Calculated properties

[HLE16] Sc3In3ZrSe8 in R-3m (remark: doubtful): me* = 0.96 m_0
[r2SCAN] GaScInN3 in Imm2: me* = 0.17 m_0